The reaction (O)2SiH(NMe2)* + H2O → (O)2SiH(OH)* + HNMe2 (co-reactant's ligand exchange; following O-H* + SiH(NMe2)3 → O-SiH(NMe2)2* + HNMe2 and then O-H* + O-SiH(NMe2)2* → (O)2SiH(NMe2)* + HNMe2; the grafted Si is bonded to two O of the surface) on a-SiO2 surface with an areal OH density of 4.1 × 10¹⁴ cm⁻² (1.45 nm² cell) was studied in r²SCAN+rVV10 (remark: one patch of a glass that a learned potential made), where its length of the new Si-O bond in the product equals 1.62 Å.